DFT results

compound & case & functional & remark & 0/-1 CTL relative to the Si0.25Ge0.75 VBM [eV] & -1/-2 CTL relative to the Si0.25Ge0.75 VBM [eV] \\
\hline
near-interface Si vacancy, SiO2 on relaxed (001) Si0.25Ge0.75 & 8.0 Å deep in Si0.25Ge0.75 from interface 1, site coordinated by 3 Ge and 1 Si & r2SCAN & one site in one model; includes a wider rearrangement of the stack; not converged with the cell's size; the same calculation in HSE06 missed its lab check & 0.00 & 0.19 \\